With r2SCAN ΔSCF, we obtain for an O atom (neighbours Ga at 1.91 Å (which has 4 O), Zn at 1.98 Å (4 O), In at 2.12 Å (6 O), In at 2.24 Å (5 O)) in amorphous In-Ga-Zn oxide (In:Ga:Zn = 1:4:1) (defect-free, quenched sample 7) (remark: not checked against measurements; a learned potential made the glass) a ΔE_B(O 1s) with respect to the pristine-film O average of 0.41 eV.